First-principles data

CuCrGeS₄ (C2/m, No. 12), neutral antisite S on the Ge sublattice, 28-atom cell, chemical potentials of the pure elements by DFT (r2SCAN) => defect formation energy 2.6 eV
Ca₂Pd₃Ag (P6₃/mmc, No. 194), neutral missing Ag atom, 36-atom cell, chemical potentials of the pure elements by SOGGA11 (remark: doubtful: it includes the strain energy of another functional's geometry) => defect formation energy 0.8 eV
Fr₂AsOF₅ (I4mm, No. 107), neutral missing F atom (site 1 of 2), 36-atom cell, chemical potentials of the pure elements by DFT (r2SCAN) => defect formation energy 4.2 eV
Ga₃AlP₂Sb₂ (C2, No. 5), neutral antisite Ga on the Sb sublattice, 32-atom cell, chemical potentials of the pure elements by DFT (LDA) (remark: doubtful: it includes the strain energy of another functional's geometry) => defect formation energy 1.6 eV
CrVO4-type aluminium orthophosphate, neutral missing O atom (3-fold site), 48-atom cell, chemical potentials of the pure elements by hybrid DFT (HSE06) (remark: doubtful: it includes the strain energy of another functional's geometry) => defect formation energy 5.6 eV
TaV₂W₃ (P4/mmm, No. 123), neutral missing vanadium atom, 24-atom cell, chemical potentials of the pure elements by BEEF-vdW (remark: doubtful: it includes the strain energy of another functional's geometry) => defect formation energy 3.9 eV
NbGaF₆ (P312, No. 149), neutral missing F atom, 24-atom cell, chemical potentials of the pure elements by DFT-PBEsol => defect formation energy 4.9 eV
HfTiIr₂Co₂Zn₂ (P4̄m2, No. 115), neutral missing Ir atom, 32-atom cell, chemical potentials of the pure elements by DFT (r2SCAN) => defect formation energy 2.3 eV
Hf₆NbC₇ (R3̄m, No. 166), neutral missing Hf atom (site 1 of 3), 42-atom cell, chemical potentials of the pure elements by DFT (r2SCAN) => defect formation energy 8.4 eV
YIn₆GaN₈ (P4̄2m, No. 111), neutral Li interstitial, 32-atom cell, chemical potentials of the pure elements by hybrid DFT (HSE06) (remark: doubtful: it includes the strain energy of another functional's geometry) => defect formation energy 0.2 eV
Sc₄Ga₃Si (Pmm2, No. 25), neutral missing Si atom, 32-atom cell, chemical potentials of the pure elements by DFT (r2SCAN) => defect formation energy 2.8 eV
BiSeO₃Cl (P2₁2₁2₁, No. 19), neutral Se self-interstitial, 24-atom cell, chemical potentials of the pure elements by MACE-MPA-0 (machine-learned potential) => defect formation energy 1.6 eV
NbW₂Mo₈ (C2/m, No. 12), neutral C interstitial, 33-atom cell, chemical potentials of the pure elements by DFT-PBEsol => defect formation energy 1.2 eV
LaZnAl (Pnma, No. 62), neutral O interstitial, 24-atom cell, chemical potentials of the pure elements by DFT-PBEsol => defect formation energy -4.2 eV
Ge₇SSe₂Te₄ (Cm, No. 8), neutral missing Ge atom (site 4 of 7), 42-atom cell, chemical potentials of the pure elements by DFT (r2SCAN) => defect formation energy 0.1 eV
AlNbCN (P3m1, No. 156), neutral missing Nb atom (next to 4 C), 36-atom cell, chemical potentials of the pure elements by DFT-PBEsol => defect formation energy 6.2 eV
Rb₂CdPb (Cmcm, No. 63), neutral missing Rb atom, 32-atom cell, chemical potentials of the pure elements by DFT-PBEsol => defect formation energy 1.1 eV
SiO₂ (silicon(IV) oxide) (Cmc2₁, No. 36), neutral O self-interstitial, oxygen-rich, 24 atoms/cell by DFT-PBEsol => defect formation energy 1.8 eV
SrLa3Al8 (Cm), neutral La vacancy (next to 12 Al, 1 La and 3 Sr), 36-atom cell, from the pure elements by DFT (r2SCAN) => defect formation energy 2.2 eV
In₂GaAlP₄ (Pm, No. 6), neutral missing Al atom (site 2 of 2), 32-atom cell, chemical potentials of the pure elements by DFT-PBEsol (remark: doubtful: the cell, or its vacuum, may be too small for this result) => defect formation energy 3.6 eV
Hf2ZrPd4Si4 (C2/m), neutral Hf-on-Pd antisite, 33-atom cell, from the pure elements by MACE-MPA-0 (machine-learned potential) => defect formation energy 1.7 eV
V₃P (Pm3̄n, No. 223), neutral O interstitial, vanadium-rich, 32 atoms/cell by BLYP (remark: doubtful: it includes the strain energy of another functional's geometry) => defect formation energy 0.3 eV
HfZrTi₄N₆ (P3m1, No. 156), neutral missing N atom (site 5 of 6), 48-atom cell, chemical potentials of the pure elements by MACE-MPA-0 (machine-learned potential) => defect formation energy 2.6 eV
ScPt₂Ag (I4/mmm, No. 139), neutral antisite Ag on the Pt sublattice, 32-atom cell, chemical potentials of the pure elements by hybrid DFT (HSE06) (remark: doubtful: it includes the strain energy of another functional's geometry) => defect formation energy 1.2 eV